Simulation summary

- Si0.5Ge0.5 (100) (2×1) dimer-reconstructed surface, one H per dimer atom, partly Cl-substituted (1.6 Cl/nm² in place of H), recoil ejection of Cl from the surface, Cl knocked outward at 0° to the surface normal, no atom higher, 1 Cl-Si bond to the substrate, 1.22 nm² supercell at 0 K: DFT (r2SCAN) (remark: Bader's method divides the host's own bonds unreliably) average net atomic charge (Bader) per Si atom bonded to it before the recoil is applied 0.93 e
- H-terminated Si(110) (one H per surface Si) after addition of 0.8 HF per nm², recoil ejection of F from the surface, F knocked outward at 0° to the surface normal, no atom higher, 1 F-Si bond to the substrate, 1.25 nm² supercell at 0 K: DFT (r2SCAN) (remark: Bader's method divides the host's own bonds unreliably) average net atomic charge (Bader) per Si atom bonded to it before the recoil is applied 1.35 e